dissociation of adsorbed N2H4 into 2 adsorbed NH2 on Ir(211) at a Cp precoverage of 1.6 nm⁻², A = 1.82 nm²
functional: RPBE//rev-vdW-DF2
remark: any barrier to entering the layer is left out
energy of the transition state relative to the gas-phase reactant: -0.62 eV

NH3* → NH2* + H* on Mo(110) precovered with 1.8 CH2CHCHCH2/nm², A = 1.12 nm²
functional: r2SCAN+rVV10//rev-vdW-DF2
remark: the same calculation in rev-vdW-DF2 missed its lab check on clean surfaces' barriers; the layer has a lower arrangement that the search missed; any barrier to entering the layer is left out
energy of the transition state relative to the gas-phase reactant: -0.31 eV

the reaction Ru(EtCp)(dmpd)* → Ru(CH3C(CH)CHC(CH2)CH3)(EtCp)* + H* on Ru(10-15) precovered with 11.8 H per nm², 1.69 nm² cell, dmpd: 2,4-dimethylpentadienyl
functional: RPBE//rev-vdW-DF2
energy of the transition state relative to the gas-phase reactant: 0.30 eV
energy of the transition state less that on the clean surface, both relative to the gas: 1.46 eV

reaction Rh(EtCp)(chd)* → Rh(EtCp)* + chd* on Rh(211) precovered with 1.1 (EtCp) per nm², 1.78 nm² cell, chd: 1,3-cyclohexadiene
functional: optB88-vdW//rev-vdW-DF2
remark: the same calculation in rev-vdW-DF2 missed its lab check on clean surfaces' barriers; DFT didn't follow the whole path
energy of the transition state relative to the gas-phase reactant: -3.05 eV
energy of the transition state less that on the clean surface, both relative to the gas: 0.45 eV